Calculated properties

Task: estimate the r²SCAN+D3(BJ) result for Rb2K2SeSO6 [P3m1, #156] (remark: doubtful: the cell and its end members may not have kept one structure).
Answer: mixing energy relative to K4SeSO6 and Rb4SeSO6 in the P3m1 structure -2.959 meV/atom